DFT (r2SCAN) predicts that a random alloy of Ti0.5V0.5Al3 (I4/mmm) has a volume of 15.0 A^3/atom.
DFT (r2SCAN) gives the (111) surface of Ru2NbAl (Fm-3m) (ending in Al over Ru and, on the other side, ending in Ru over Nb) a mean surface excess energy per unit area of 3.37 J/m2 and a tensile surface stress averaged over both faces and all in-plane directions of 2.4 N/m.